Computed values

At the PBEsol level, PdCo₄Fe₃ (Pm) ((001) biaxial strain, ε = +1.5%) shows a distance from Pd to its farthest first-shell neighbor of 3.029 Å and an out-of-plane strain normal to (001) of -2.265 %. At the r2SCAN level, Pd₄Mn (P-1) (uniaxial [010] strain of +0.5%) shows a distance from Pd to its farthest first-shell neighbor of 2.784 Å and a strain averaged over the two transverse directions of -0.173 %. According to r2SCAN+D3(BJ), Nb₂PdS₆ (C2/m) (uniaxial [010] strain of +1%) has a distance from Pd to its farthest first-shell neighbor of 2.338 Å and a strain averaged over the two transverse directions of -0.192 %. At the r2SCAN level, MnP-type PdGe (Pnma) (at 5 GPa) shows a distance from Pd to its farthest first-shell neighbor of 2.943 Å and a ΔV/V0 of -3.272 %. According to r2SCAN, Sn₄CoPd₂ (C2/m) ((001) biaxial strain, ε = -3%) has a distance from Pd to its farthest first-shell neighbor of 3.335 Å and an out-of-plane strain normal to (001) of 3.999 %. At the r2SCAN level, Ga₄Pd₂Cu₂Y₃ (Cm) ((001) biaxial strain, ε = +3%) shows a distance from Pd to its farthest first-shell neighbor of 3.192 Å and an out-of-plane strain normal to (001) of -3.491 %. According to r2SCAN, PdZr₂Si₂ (Immm) (at a pressure of 4.5 GPa) has a distance from Pd to its farthest first-shell neighbor of 2.416 Å and a ΔV/V0 of -2.614 %. According to r2SCAN, Pd₅Ru (C2/m) (uniaxial [100] strain of -0.8%) has a distance from Pd to its farthest first-shell neighbor of 2.792 Å and a strain averaged over the two transverse directions of 0.276 %. At the r2SCAN level, Pd₃Ti (Pmmn) ((001) biaxial strain, ε = +3%) shows a distance from Pd to its farthest first-shell neighbor of 2.881 Å and an out-of-plane strain normal to (001) of -2.826 %. According to r2SCAN, Ir3Fe3Pd (Cmcm) has a distance from Pd to its farthest first-shell neighbor of 2.748 Å. According to PBEsol, NiPd₄Co₃ (Pmm2) (uniaxial [010] strain of +0.5%) has a distance from Pd to its farthest first-shell neighbor of 2.686 Å and a strain averaged over the two transverse directions of -0.147 %. At the r2SCAN level, PdPtSi₂ (P2₁/m) ((010) biaxial strain, ε = +2.4%) shows a distance from Pd to its farthest first-shell neighbor of 2.937 Å and an out-of-plane strain normal to (010) of -2.921 %. At the r2SCAN level, Pd5Ni4 (Immm) (-2% uniaxial strain along [100]) shows a distance from Pd to its farthest first-shell neighbor of 2.779 Å and a strain averaged over the two transverse directions of 0.693 %. According to r2SCAN, In₅AgAuPd₅ (Cm) ((100) biaxial strain, ε = -0.5%) has a distance from Pd to its farthest first-shell neighbor of 2.865 Å and an out-of-plane strain normal to (100) of 0.412 %. At the PBEsol level, MnFe11Pt2Pd2 (Amm2) (-1.6% biaxial strain in the (100) plane) shows a distance from Pd to its farthest first-shell neighbor of 2.669 Å and an out-of-plane strain normal to (100) of 2.090 %. At the r2SCAN level, Ba2CuPd3Zn4 (C222) (+1% uniaxial strain along [100]) shows a distance from Pd to its farthest first-shell neighbor of 2.578 Å and a strain averaged over the two transverse directions of -0.374 %.